CsNH2SO3 (P21/c)
functional: r²SCAN
remark: without LO-TO splitting
highest zone-center phonon frequency: 3430 cm⁻¹

PdK2O2 (Immm)
functional: r²SCAN
remark: without LO-TO splitting
highest zone-center phonon frequency: 520 cm⁻¹

Te3Se4 (C2/m)
functional: r2SCAN+rVV10
remark: has imaginary modes; without LO-TO splitting
highest zone-center phonon frequency: 211 cm⁻¹

MoDySr2O6 (P21/c)
functional: r2SCAN+U
remark: without LO-TO splitting
highest zone-center phonon frequency: 783 cm⁻¹